First-principles data

hybrid DFT (HSE06) run on interstitial H near the interface of pseudomorphic Si on Si0.75Ge0.25(001), 6.8 Å into Si from interface 1, 2 Si bonds at q = +1, 1 Si bonds at q = -1 (remark: one site in one model) finished: net spin moment of the cell at charge -1 = 0.00 μ_B, d_min of the H atom (bond to Si, q = -1) = 1.702 angstrom, IAO charge of the H atom, charge state -1 = -0.24 e
HSE06 on r2SCAN geometries run on amorphous phase of In-Ga-Zn-O with 1:3:2 cation stoichiometry, Zn atom (bonded to 4 O; 3.89 Å from the defect) at interstitial H (charge -1; as H on metal; nearest metals Zn at 1.6 Å, Ga at 1.9 Å, Ga at 2.7 Å, Zn at 2.7 Å and Zn at 3.6 Å) (remark: such values missed their lab check; a learned potential made the glass; usually not the lowest form at this charge) finished: ⁶⁷Zn quadrupole coupling constant (C_Q) = -22.9 MHz
HISS run on Se replacing a dangling-bond N atom whose three back-bonds go to Ga, near the HfO₂/GaN(0001) interface, N-face GaN(0001̄)/HfO₂, interface no. 2, 1.2 Å on the GaN side (remark: one site in one model; shallow levels aren't counted) finished: equilibrium defect charge state across the full band gap of GaN = 0.00 e
binary-encounter-Bethe (BEB) theory on G0W0 levels//ωB97X-D3(BJ) run on gaseous WCl5(SH), name: pentachloro(sulfanyl)tungsten (remark: not checked against measurements) finished: total electron-impact ionization cross section Q_ion(100 eV) = 25.1 Å², total electron-impact ionization cross section Q_ion(200 eV) = 19.3 Å², total electron-impact ionization cross section Q_ion(500 eV) = 11.0 Å², total electron-impact ionization cross section Q_ion(1000 eV) = 6.57 Å²
hybrid DFT (HSE06) run on a Si dangling bond (backed by two C and one O) with added H near the interface of SiO2 on 3C-SiC(001), 0.8 Å into the 3C-SiC from interface 2 (remark: one site in one model; shallow levels aren't counted; a lower structure may be missing) finished: stable charge across the gap of 3C-SiC = 0.00 e
r2SCAN+rVV10 run on α-cristobalite SiO2(101) with 4.9 single silanols per nm², loss peak (mostly the bend of OH bonded to Hf and Si) in the infrared difference spectrum (after less before, reacting groups only, field normal to the surface, 20 cm-1 line width) of the step O-HfI3* + H2S → O-HfI2(SH)* + HI (earlier: HfI4 binds at O-H and loses I as HI), 1.6 nm² cell (remark: such values missed their lab check in r2SCAN+rVV10; the product may have lower forms) finished: harmonic normal-mode frequency = 1148 cm^-1
r2SCAN+rVV10 run on In₀.₅Ga₀.₅As(110) (clean surface), etch step *GaBr2 + HBr(g) → *GaBr2-Br + H (on 1 As), where Br is shared with In (HBr splitting its H-Br bond; once the site has reacted with 2 HBr), 1.46 nm² supercell (remark: the alloy is an ordered stand-in; the molecule first splits at other atoms) finished: zero-point correction to the activation barrier (from an intermediate) = -0.02 eV, ΔZPE (separated reactants → TS) = -0.05 eV
HSE06-D3(BJ)//r2SCAN+rVV10 run on bare Si(100), with buckled dimers (p(2×2)), reaction SiH(NMe2)3 → SiH(NMe2)2* + NMe2* (dissociative adsorption), 1.18 nm² cell (remark: not checked against measurements) finished: pre-reaction adsorption energy (negative = energetically favorable) = -2.32 eV, reaction energy referenced to the separated reactants, for the most favorable site found = -3.36 eV
HSE06 on r2SCAN geometries run on amorphous phase of In-Ga-Zn-O with 2:3:1 cation stoichiometry, Ga atom (bonded to 4 O; 3.93 Å from the defect) at an O vacancy holding one H (charge -1; as H on metal; the missing O was bonded to 2 In and 2 Ga; nearest metals In at 1.6 Å, In at 2.1 Å, Ga at 2.2 Å, Ga at 2.3 Å and Zn at 3.4 Å) (remark: such values missed their lab check; a learned potential made the glass; metals trap two of the electrons, and in HSE06 such forms are almost never as stable as charge +1) finished: NQCC C_Q for Ga-71 = 21.8 MHz
hybrid DFT (HSE06) run on cubic GaAl₃P₄ [P4̄3m, No. 215], boron interstitial (Bᵢ), alloy with an ordered atomic arrangement finished: nearest-neighbour B–P distance, charge state +3 = 1.97 angstrom, nearest-neighbour B–P distance, charge state +1 = 1.89 angstrom, nearest-neighbour B–P distance, charge state 0 = 1.89 angstrom, nearest-neighbour B–P distance, charge state -1 = 1.83 angstrom
DD-PBE0 on HSE06 geometries run on ZB gallium arsenide, pair made of tellurium on the arsenic site and the gallium vacancy (TeAs–VGa), charge -1, spin 1/2, about Cs symmetry, nucleus: Ga with 4 As at 2.44 to 2.49 Å, 5.95 Å from the atom with the most spin, mean of 2 alike (remark: sensitive to the k-mesh; the isotropic part lacks core polarization) finished: isotropic hf interaction constant a of ⁶⁹Ga = 26.5 MHz, ⁶⁹Ga anisotropic hyperfine parameter b (A∥ = a + 2b) = 6.03 MHz
ωB97X-D3(BJ) run on ligand-exchange reaction InCl₃ + Al(N(CH₃)₂)3 → In(N(CH₃)₂)Cl₂ + Al(N(CH₃)₂)2Cl in the gas phase finished: length of the new indium–nitrogen bond in the first reaction product = 1.98 angstrom, In–N Mayer bond order in the first product (new bond) = 1.10, Hirshfeld stockholder charge on the first product's indium atom = 0.66 e, d(Al–Cl) of the new bond in the second product = 2.10 angstrom, second-product Mayer bond order for the newly created Al–Cl bond = 1.13, Hirshfeld atomic charge of Al in the second reaction product = 0.57 e